First-principles data

Sc4HfN4 (I4/m) / r²SCAN / unscreened plasma energy of free electrons: 3.41 eV / least unscreened plasma energy over polarisations: 2.71 eV / lowest plasmon: 14.06 eV / plasmonic quality −ε1/ε2 at 633 nm: 0.42 / sunlight absorbed by an opaque piece: 54 % / daylight through a 10 nm film: 58 %
Y4GaS3 (I4/mmm) / r²SCAN / unscreened plasma energy of free electrons: 3.29 eV / least unscreened plasma energy over polarisations: 2.99 eV / lowest plasmon: 15.19 eV / sunlight absorbed by an opaque piece: 55 % / daylight through a 10 nm film: 45 % / width of hyperbolic range: 0.00 eV